Calculated properties

formula; symmetry; system; theory; remark; result
Cd2OS; Cm, No. 8; neutral oxygen vacancy defect (VO) (site 1 of 2), 32 atoms/cell; DFT-HSE06; -; "calculated largest Eg near the Fermi energy 1.789 eV; calculated energy gap between occupied and unoccupied states 1.789 eV"
ZrSeTe; P21/m, No. 11; substitutional bromine impurity at the tellurium site (BrTe), Br doping level: 25%; r²SCAN+D3(BJ); -; calculated energy gap between occupied and unoccupied states 0.000 eV
Hf5MoFe4; P4/mmm, No. 123; (110)-oriented surface, slab thickness = 6.6 Å; DFT-HSE06; -; "density of states N(E) averaged over approximately EF ± 0.2 eV 0.501 states/eV per atom; near-EF spin polarization 2.24 %; maximum spin magnetic moment on a single atom 2.760 μ_B"
Mg4YAg; Pmma, No. 51; -; DFT-PBEsol; without LO-TO splitting; highest Γ-point phonon frequency 298 cm⁻¹
YSc2N3; Pmmn, No. 59; substitutional aluminum impurity at the scandium site (AlSc) (site 1 of 2), substituted fraction x = 1/8; PET-OMAD-S+D3(BJ) (machine-learned potential); -; substitution energy E_sub 2.52 eV
FeCo5; P-3m1, No. 164; (10-10)-oriented surface, slab thickness = 10.2 Å; DFT-PBEsol; doubtful: the cells may differ in a second way, such as a distortion that only some of them made, so their differences needn't come from the stated change; E_surf 2.74 J m-2
NbW3Se6Te2; Pm, No. 6; neutral lithium interstitial defect (Li_i), relative to the pure elements, supercell of 24 atoms; DFT-HSE06; doubtful: it includes the strain energy of another functional's geometry; defect formation energy -1.22 eV
LiCuAg2Cl4; I-42m; -; DFT-HSE06; -; calculated VBM–CBM gap 2.74 eV
PdAg3; P63/mmc, No. 194; (10-11)-oriented surface, slab thickness = 10.1 Å; DFT-PBEsol; -; work function 4.58 eV
CoTeBr; Pmmn, No. 59; -; rVV10; without LO-TO splitting; highest Γ-point phonon frequency 253 cm⁻¹
PtAgO2; P2/m, No. 10; (001)-oriented surface, slab thickness = 14.0 Å; DFT-PBEsol; -; work function 5.57 eV
Ga4N3P; R3m, No. 160; (11-20)-oriented surface, slab thickness = 6.7 Å; DFT-PBEsol; -; electron affinity χ 4.28 eV